Within AM05, cubic RuV2Ti [F-43m] is found to have an elastic constant C44 of 60.66 GPa, a polycrystalline Poisson's ratio ν (Hill average) of 0.347, a longitudinal sound velocity v_l (polycrystalline) of 6.448 km/s, a polycrystalline shear wave velocity of 3.120 km/s and a Debye temperature from elastic wave velocities of 437.3 K.